With HSE06//r2SCAN+rVV10, we obtain for the reaction HCl(g) → HCl(surface, split or whole) on hydroxylated anatase TiO$_{2}$(001) with 4.7 terminal OH/nm² after adsorption of 0.8 HCl/nm² (1.28 nm² supercell) (remark: not checked against measurements; a rebuilt layer, which a real surface needn't reach) an average reaction energy from zero to this coverage of -0.64 eV.
With LDA on r2SCAN+rVV10 geometries, we obtain for an isolated slab of 8 cation layers cleaved from bulk α-Al$_{2}$O$_{3}$ (corundum, R-3c) along the (0001) plane (orientation given for a 4.8 × 4.8 × 13.0 Å bulk cell, each surface carrying 1 adsorbed HCl per 20 Å²) (remark: not checked against measurements) an E$_{surf}$ (mean of both faces, relative to the crystal and free HCl at 0 K) of 0.4 J m-2, an energy with respect to the bulk α phase (corundum, R-3c) and gas-phase HCl at 0 K of 56.5 meV per cation and a ΔE$_{ads}$ per HCl vs. the bare slab (exothermic if negative) of -2.019 eV.
With RPBE//rev-vdW-DF2, we obtain for H transfer from adsorbed CH$_{3}$CH(CH)NCHCH to the Ni/Si-terminated NiSi(010) surface (unit cell with b < a < c) to give CH$_{3}$C(CH)NCHCH* and H* an energy barrier for the surface reaction from the adsorbed initial state of 0.93 eV.
Calculations on the gas-phase reaction Mo(CO)6 → Mo(CO)5 + CO with CCSD(T)//PBE0-D3(BJ) yield a reaction enthalpy for bond cleavage at 298 K of 159.4 kJ/mol.
Calculations on the aqueous [SbF$_{3}$(OH)$_{3}$]⁻/[SbF$_{3}$(OH)]⁻ redox couple (reduction consumes 2 H⁺ and 2 e⁻ and releases 2 H$_{2}$O) with ωB97M-V/SMD//B3LYP-D4 with no outer waters (remark: this method missed its lab check; the method's mean absolute error on like measurements is 0.49 V) yield an E°_red (vs. SHE) of 0.56 V.
With r2SCAN with semicore states, we obtain for an O atom (bonded to 4 In at 2.13 to 2.45 Å) in amorphous 3:1:2 indium-gallium-zinc oxide (melt-quench model no. 1, without defects) (remark: such values missed their lab check; a learned potential made the glass) a C_Q (e²qQ/h) of ¹⁷O of 3.02 MHz.
Calculations on the isolated neutral H–Mg diatomic system (lowest-lying state found, unrestricted orbitals) with scalar-relativistic r2SCAN yield a N↑ − N↓ at 0.25 Å separation of 1, a N↑ − N↓ at 0.3 Å separation of 1, a N↑ − N↓ at 0.35 Å separation of 1, a N↑ − N↓ at 0.4 Å separation of 1, a N↑ − N↓ at 0.45 Å separation of 1 and a N↑ − N↓ at 0.5 Å separation of 1.
With ωB97M-V//ωB97X-D3(BJ), we obtain for gaseous Fe(acac) (name: (acetylacetonato)iron) (remark: a ground state's spin is unsure) a Fe 4s AO contribution to the ionized MO (vertical ionization) of 75 %, an O 2s AO contribution to the ionized MO (vertical ionization) of 4 %, an O 2p AO contribution to the ionized MO (vertical ionization) of 4 %, a contribution from outside the free atoms' occupied shells to the orbital emptied by vertical ionisation of 15 % and a r.m.s. radius of the orbital that loses an electron on vertical ionisation of 1.7 angstrom.
Calculations on an In atom (bonded to 4 O; to 5 O without the defect; 2.37 Å from the defect) at an O vacancy holding one H (charge +1; as H on metal; the missing O was bonded to 2 In and 1 Ga; nearest metals Ga at 1.7 Å, In at 2.0 Å, In at 2.4 Å, Ga at 3.3 Å and Zn at 3.8 Å) in low-density a-InGaZnO$_{4}$ (ρ = 4.75 g/cm³) with r2SCAN (remark: such values missed their lab check, which had only other elements; a learned potential made the glass) yield a QCC C_Q for In-115 of -413 MHz and an asymmetry η$_{Q}$ of the quadrupole coupling tensor of 0.82.
Calculations on gaseous PtOF (name: fluorooxoplatinum) with ωB97M-V//ωB97X-D3(BJ) (remark: not checked against measurements; a ground state's spin is unsure) yield an adiabatic ionisation energy of 11.00 eV, an electron affinity at the fixed neutral geometry of 3.45 eV and an adiabatic electron affinity E$_{ea}$ of 3.48 eV.
With PBE0-D3(BJ)//ωB97X-D3(BJ), we obtain for the gas-phase dissociative ionization e⁻ + CF3C≡CF → CF3CC + F⁺ + 2 e⁻ (parent molecule: tetrafluoropropyne) a 0 K thermochemical limit for the reaction of 23.16 eV.
With rev-vdW-DF2, we obtain for Sb at the Ge site of monolayer GeS in its puckered, phosphorene-type phase (free-standing) (remark: an unsure charge correction; such values missed their lab check) a (-1/-2) CTL above the VBM of 2.59 eV, a (-1/-2) CTL below the CBM of -0.94 eV and a (-1/-2) transition level referenced to vacuum of -2.56 eV.
With r2SCAN+rVV10//rev-vdW-DF2, we obtain for the reaction SiH3SiH2* → SiH3* + SiH2* on Si-terminated TaSi2(10-12) (remark: the same calculation in rev-vdW-DF2 missed its lab check; only an estimate, as no saddle converged) an energy barrier for the surface reaction from the adsorbed initial state of 0.17 eV.
Calculations on a bilayer of α-In2Se3 (fourfold side up) on α-In2Se3 (fourfold side down) midway between AbBcA BcAaB and AbBcA CaBbC stacking (stacking notation starts at the bottom, capitals mark anions) with rev-vdW-DF2 (remark: not checked against measurements; sensitive to the choice of valence shells) yield an energy relative to AbBcA BcAaB stacking of 33.62 meV per unit cell and a vdW gap d$_{vdW}$ (atomic plane to atomic plane) of 3.070 angstrom.
Calculations on gaseous WSF (name: fluorosulfidotungsten) with ωB97X-D3(BJ) yield a harmonic frequency ω_1 (of 3 modes, lowest first) of 100 cm-1, a harmonic frequency ω_2 (of 3 modes, lowest first) of 580 cm-1 and a harmonic frequency ω_3 (of 3 modes, lowest first) of 642 cm-1.
Calculations on the reaction Ru(Cp)* → Ru* + (Cp)* on Ru/Si-terminated CsCl-type RuSi(110) with r2SCAN+rVV10//rev-vdW-DF2 (remark: the same calculation in rev-vdW-DF2 missed its lab check) yield an energy barrier for the surface reaction from the adsorbed initial state of 1.93 eV.
Calculations on the reaction O-H* + TiCl4 → O-TiCl3* + HCl at a full inhibitor layer of acetic acid (bound by AcOH + OH* → C2H3O2* + H2O; 3.4 per nm²) on a-SiO$_{2}$ with a surface OH coverage of 4.1 per nm² (surface cell area 1.45 nm², p = 10 Pa) with transition-state theory on rev-vdW-DF2//r2SCAN+rVV10 (remark: not checked against measurements; one patch of a glass that a learned potential made; the slab has a lower form; with estimated vibrations) yield a lg(r$_{net}$ / s⁻¹) per site, competing pathways excluded, T = 150 °C of -9.5, a lg(r$_{net}$ / s⁻¹) per site, competing pathways excluded, T = 250 °C of -7.8 and a lg(r$_{net}$ / s⁻¹) per site, competing pathways excluded, T = 350 °C of -6.6.
Calculations on polar orthorhombic (Pca21) ZrO$_{2}$ with Al on 6.25% of the cation sites and compensating vacancies on 1.56% of the O sites (Zr$_{30}$Al$_{2}$O$_{63}$ SQS supercell, one configuration, matched to the polar phase's (111) plane at 0% biaxial strain, own lowest-energy orientation) with HSE06 on r2SCAN+rVV10 geometries (remark: not checked against measurements) yield a film energy relative to the polar orthorhombic phase (Pca2_1) film of 0.0 meV per formula unit.
With r2SCAN on HSE06 geometries, we obtain for As on Zr's site in monoclinic ZrO2 (space group P21/c) (charge 0, spin 1/2, about C1 symmetry, nucleus: Zr with 7 O at 2.04 to 2.27 Å, 3.68 Å from the atom with the most spin) (remark: this charge is never the stable one) a C$_{Q}$(⁹¹Zr) of 24.2 MHz and a Voronoi atomic spin population ρ of 0.008 electrons.
With PBEsol on r2SCAN geometries, we obtain for substitutional Sn on the Ti site in amorphous Ti$_{42}$C$_{17}$N$_{41}$ (unweighted average over sites) (remark: not checked against measurements; a learned potential made the glass; some hops end in hardly any well; sites were chosen for an easy hop of the host's atom) an E$_{m}$ into a neighbouring V_Ti of 0.69 eV.
Calculations on the gas-phase silylation Rh(CH2CHCHCH2)Cp + SiH4 → Rh(CH2CHCHCH2)(SiH3) + CpH with transition-state theory with Eckart tunneling on ωB97M-V//ωB97X-D3(BJ) (remark: not checked against measurements; part of the path wasn't followed, so the barrier may be higher; a far lower saddle may exist; another path may be far faster) yield a log10 k$_{HPL}$ at 100 °C (k in cm³/molecule/s) of -32.6, a log10 k$_{HPL}$ at 200 °C (k in cm³/molecule/s) of -27.8, a log10 k$_{HPL}$ at 300 °C (k in cm³/molecule/s) of -25.1 and a log10 k$_{HPL}$ at 400 °C (k in cm³/molecule/s) of -23.2.
With a mean-field microkinetic model on rev-vdW-DF2 (worse than guessing on published processes), we obtain for thermal ALD of Ni2Si on Ni-terminated δ-Ni2Si(100) (axes b < a < c) from Ni(iPr-dad)2, then Si3H8 (doses: 10 Pa for 2 s then 100 Pa for 10 s, with 5 s purges, iPr-dad: 1,4-diisopropyl-1,4-diazabutadiene) (remark: this model missed its lab check; growth from the precursor alone may be false; the model has no sink for the precursor's carbon, so any that stays limits growth; saturation is unsure, as dense layers rebuild the surface; no growth of Ni2Si, with solid C favoured; that may be false, as this functional puts deposition too far uphill) a net per-cycle Ni growth at 300 °C of 0.00 atoms/nm², a net per-cycle Si growth at 300 °C of 0.00 atoms/nm², a net per-cycle Ni growth at 400 °C of 0.00 atoms/nm² and a net per-cycle Si growth at 400 °C of 0.00 atoms/nm².
With ωB97X-D3(BJ), we obtain for gaseous TiCl3(acac)⁺ (doublet, cation of: (acetylacetonato)trichlorotitanium) a center-to-ligand Ti-Cl separation of 2.142 angstrom, a shortest central atom–ligand distance d(Ti–O) of 2.059 angstrom, a maximum Ti–O distance (central atom to ligand) of 2.170 angstrom, a minimum Cl-Ti-Cl angle of 102 degrees, a maximum Cl-Ti-Cl angle of 114 degrees and a Cl-Ti-O bond angle (min.) of 86 degrees.
Calculations on Li2Sb (space group P-62c) (r2SCAN structure) with HSE06 (remark: this method found a gap on its coarse mesh, which may be false) yield a mean Fermi velocity v$_{F}$ of 10.5 ×10⁵ m/s.
With r2SCAN+rVV10//rev-vdW-DF2, we obtain for the reaction Ru(C6H6)(chd)* → Ru(cyclo[CH2CHCHCHCHCH])(C6H6)* + H* on Al-terminated RuAl(100) (chd: 1,3-cyclohexadiene) (remark: the same calculation in rev-vdW-DF2 missed its lab check; the barrier may be too low, as DFT didn't follow the whole path) an energy barrier for the surface reaction from the adsorbed initial state of 0.98 eV and a transition-state level on the energy profile, with the gas-phase reactant as zero of 0.30 eV.
Calculations on a Ga atom (bonded to 3 O and 1 H; to 4 O without the defect; 1.42 Å from the defect) at an O vacancy holding one H (charge -1; as H on metal; the missing O was bonded to 1 In, 1 Ga and 1 Zn; nearest metals Ga at 1.4 Å, In at 1.8 Å, Zn at 2.2 Å, In at 3.2 Å and Zn at 3.3 Å) in amorphous 4:2:3 indium-gallium-zinc oxide with HSE06 on r2SCAN geometries (remark: such values missed their lab check; a learned potential made the glass; it may ionize in a larger cell; metals trap two of the electrons, and in HSE06 such forms are almost never as stable as charge +1) yield a C_Q(⁷¹Ga) of -13.8 MHz.
With r2SCAN+rVV10, we obtain for the ligand transfer F* + Si(CH3)3(NMe2) → NMe2* + SiF(CH3)3, which hands NMe2 to a top Zn atom (originally bonded to 4 F and 1 O) on fluorinated ZnO(10-10) in the wurtzite structure, 11.9×10¹⁴ F/cm² (1.34 nm² supercell) (remark: not checked against measurements; its electronic state is in doubt; the path was followed in a higher electronic state; the surface is metastable, as it has a lower form) a reaction energy before product desorption, relative to the separated reactants of -0.67 eV.
Calculations on gaseous VCl3(SH)⁻ (triplet, anion of: trichloro(sulfanyl)vanadium) with ωB97X-D3(BJ) yield a Hirshfeld atomic charge of V of 0.20 e, a Hirshfeld charge on each Cl atom of -0.31 e, a Hirshfeld charge q(SH) of -0.26 e, an integrated spin density on the V atom (Hirshfeld partitioning) of 1.83, a Hirshfeld spin population ρ$_{spin}$ of each Cl of 0.04 and a Hirshfeld spin population on the sulfanyl ligand of 0.03.
With r2SCAN + Boltzmann transport with a constant mean free path, we obtain for Co2Si-type Ni$_{2}$Ge (r2SCAN-relaxed structure, b < a < c) (remark: not checked against measurements) a transverse orbital magnetoresistance Δρ/ρ at Bλ = 100 T nm (averaged over three axes) of 1.2 %, a transverse orbital magnetoresistance Δρ/ρ at Bλ = 1000 T nm (averaged over three axes) of 25 %, a longitudinal orbital MR (three-axis average, field × mean free path = 100 T nm) of 0.75 % and a longitudinal orbital MR (three-axis average, field × mean free path = 1000 T nm) of 15 %.
With r2SCAN + T-matrix and Boltzmann transport, we obtain for $\mathrm{Cl_{N}}$ in GaN (+2 charge state, 1 × 10²⁰ defects per cm³, excluding phonon scattering by free carriers) (remark: this method missed its lab check on dopants that give free carriers; the defect's scattering is probably a little low) a mean phonon-defect scattering rate at 1 THz (force-constant perturbation only) of 0.054 ns⁻¹, a mean phonon-defect scattering rate at 1.5 THz (force-constant perturbation only) of 0.31 ns⁻¹, a mean phonon-defect scattering rate at 2 THz (force-constant perturbation only) of 1.2 ns⁻¹, a mean phonon-defect scattering rate at 3 THz (force-constant perturbation only) of 30 ns⁻¹, a mean phonon-defect scattering rate at 4 THz (force-constant perturbation only) of 88 ns⁻¹ and a mean phonon-defect scattering rate at 6 THz (force-constant perturbation only) of 70 ns⁻¹.
Calculations on the $\mathrm{Nb_{Hf}}$-$\mathrm{V_{O}}$ associate in m-HfO$_{2}$ (on O bonded to 3 Hf at 2.08 Å on average, magnetization 1 μB per cell at charge -2 and 2 μB per cell at charge -3, not the lowest-energy form at charge -2) with DD-r2SCAN (remark: a lower electronic state was found; the spin is unsure; the host also self-traps holes; such values missed their lab check) yield a vertical optical emission energy, defect to valence band, charge -3 before capture of 4.91 eV and a vertical optical transition energy for hole ionization at q = -2 of 6.51 eV.
Calculations on the dissociative (e,2e) reaction of gas-phase CCl$_{2}$ leading to neutral CCl and the Cl⁺ ion with B2GP-PLYP-D3(BJ)//ωB97X-D3(BJ) (remark: this method's mean absolute error is over its lab check's limit) yield a 0 K thermochemical limit for the reaction of 16.09 eV.